r²SCAN gives tetragonal Ca₂PtCuN (P4/mmm) a formation energy of -0.7 eV per atom.

r²SCAN gives orthorhombic Y₃Zn₃Ge (Imm2) a formation energy of -0.5 eV per atom.

r²SCAN gives tetragonal YCuSn₂ (P4/nmm) a formation energy of -0.5 eV per atom.

r2SCAN+rVV10 predicts that tetragonal Cs₂PuI₂Cl₄ (I4/mmm) has a formation energy of -2.0 eV per atom.

r²SCAN gives orthorhombic Sr₂CuZn₅ (Cmcm) a formation energy of -0.2 eV per atom.

r²SCAN predicts that orthorhombic Sr₈In₂Si (Immm) has a formation energy of -0.3 eV per atom.

r2SCAN+U predicts that tetragonal TlFeBr₂F (P4/mmm) has a formation energy of -1.4 eV per atom.

r²SCAN gives tetragonal Y₅Ni₂Sn (I4/mcm) a formation energy of -0.5 eV per atom.

r²SCAN predicts that monoclinic Hf₄Mn₂In₅ (P2/m) has a formation energy of -0.2 eV per atom.

r2SCAN+rVV10 gives Ba2N2Te (C2/c) a formation energy of -1.2 eV per atom.

r2SCAN+U predicts that monoclinic ZnNiP₂O₇ (P2₁/c) has a formation energy of -2.2 eV per atom.

r²SCAN gives orthorhombic SrPa₂N₄ (Cmcm) a formation energy of -1.7 eV per atom.

r2SCAN+rVV10 predicts that Rb8PaO6 (R-3) has a formation energy of -1.9 eV per atom.

r²SCAN gives URuGa5 (P4/mmm) a formation energy of -0.4 eV per atom.

r²SCAN gives orthorhombic Ba₃Ga₄Al₄ (Immm) a formation energy of -0.4 eV per atom.

r²SCAN predicts that tetragonal Sc₂ZnGa (P4/mmm) has a formation energy of -0.5 eV per atom.